- CHC(O)O* dissociation to CHCO* + O* at the (100) surface of iridium: rev-vdW-DF2 (remark: this method missed its lab check; no saddle was found on the path) energy of the highest point on the proposed path relative to the adsorbed reactant 0.57 eV
- surface reaction SiHCl3* → SiCl3* + H* on the silicon-terminated (111) face of C54-phase TiSi2 at an initial C6H6 coverage of 1.7 per nm², 1.82 nm² cell: r²SCAN+rVV10//rev-vdW-DF2 (remark: the same calculation in rev-vdW-DF2 missed its lab check on clean surfaces' barriers; an adsorbed state may be short-lived; no saddle, as the path falls straight to the products) energy of the highest point on the proposed path relative to the adsorbed reactant 0.03 eV
- reaction AlH2(dmap)* → AlH(dmap)* + H* on Ni(111), dmap: 1-dimethylamino-2-propoxide: r²SCAN+rVV10//rev-vdW-DF2 (remark: the same calculation in rev-vdW-DF2 missed its lab check; no saddle, as the path falls straight to the products; further bonds break past the saddle; the top lies below the separated reactants or products) energy of the highest point on the proposed path relative to the adsorbed reactant -0.03 eV, apparent activation energy along the proposed path, relative to the reactant in the gas phase -2.77 eV
- bond-breaking step SiH4* → SiH3* + H* on chlorine-precovered rhodium (211), 5.6 Cl nm⁻², 1.07 nm² cell: r²SCAN+rVV10//rev-vdW-DF2 (remark: the same calculation in rev-vdW-DF2 missed its lab check on clean surfaces' barriers; an adsorbed state may be short-lived; only a state on top of the layer, and a chemisorbed one may have been missed; it may split as it lands; no saddle, as the path falls straight to the products; the slab's lower magnetic state isn't used; the top lies below the separated reactants or products) energy of the highest point on the proposed path relative to the adsorbed reactant -0.16 eV
- the reaction Ru(EtCp)(dmpd)* → Ru(dmpd)* + (EtCp)* on Ru(10-15) precovered with 5.9 CO per nm², 1.69 nm² cell, dmpd: 2,4-dimethylpentadienyl: r²SCAN+rVV10//rev-vdW-DF2 (remark: the same calculation in rev-vdW-DF2 missed its lab check on clean surfaces' barriers; no saddle was found on the path) energy of the highest point on the proposed path relative to the adsorbed reactant 0.22 eV
- reaction AlH(EtCp)* → AlH* + (EtCp)* on Al-terminated NiAl(100): rev-vdW-DF2 (remark: this method missed its lab check; an adsorbate's ring lies on the surface, and has nearly left its metal; the barrier may be far too high, as the path may not begin at the reactant's lowest pose; no saddle, as the path falls straight to the products) energy of the highest point on the proposed path relative to the adsorbed reactant 0.59 eV
- MoF4–F bond-breaking step MoF5* → MoF4* + F* on Si-terminated t-MoSi2(112) with 3.2 N(CH3)2 nm⁻² preadsorbed, 1.24 nm² cell: RPBE//rev-vdW-DF2 (remark: an adsorbed state may be short-lived; it may split as it lands; no saddle, as the path falls straight to the products; further bonds break past the saddle) energy of the highest point on the proposed path relative to the adsorbed reactant 0.37 eV
- H-loss step SiH2Cl* → SiHCl* + H* on the ScSi(010) slab (Sc/Si-terminated, bulk cell edges c < a < b): rev-vdW-DF2 (remark: this method missed its lab check; the barrier may be far too high, as the top wasn't joined to the reactant; no saddle, as the path falls straight to the products) energy of the highest point on the proposed path relative to the adsorbed reactant 0.47 eV
- elementary step SiH3N(CH3)2* → SiH2N(CH3)2* + H* on TaSi2(10-12) (Si termination) with N(CH3)2 pre-adsorbed at 3.9 per nm², 1.53 nm² cell: rev-vdW-DF2 (remark: this method missed its lab check on clean surfaces' barriers; an adsorbed state may be short-lived; it may split as it lands; the layer rearranges into a higher form than its reference, and a lower one may exist; no saddle, as the path falls straight to the products; the top lies below the separated reactants or products) energy of the highest point on the proposed path relative to the adsorbed reactant -0.03 eV
- reaction Hf(HN(CH3)2)(N(CH3)2)2Cp(NH)* → Hf(N(CH3)2)2Cp(NH)* + HN(CH3)2* on Hf/N-terminated HfN(100): RPBE//rev-vdW-DF2 (remark: the barrier may be far too high, as the path may not begin at the reactant's lowest pose; no saddle, as the path falls straight to the products) energy of the highest point on the proposed path relative to the adsorbed reactant 0.84 eV